Calculated properties

At the r2SCAN+rVV10 level, the reaction Ge-S + H2S → Ge-SH + H-S of one molecule with one Ge-S bond in GeS2 (amorphous) (at one 2.22 Å bond picked as typical, with the attacked Ge bonded to 4 S, and the leaving S to 2 Ge at an angle of 106° to the bond, in the product) (remark: a learned potential made the glass) shows a separation between the Ge under attack and the departing S of 3.31 angstrom, a separation between the Ge under attack and the incoming molecule's S of 2.20 angstrom, a distance between the S of the molecule and the transferred H of 2.73 angstrom and a S···H distance (leaving atom to transferred atom) of 1.35 angstrom.